Computed values

crystal & space group & theory & ΔH$_{f}$ [eV per atom] \\
\hline
Al$_{8}$Ga$_{8}$MnCdMg$_{6}$O$_{32}$ & P1 & r²SCAN & -2.71 \\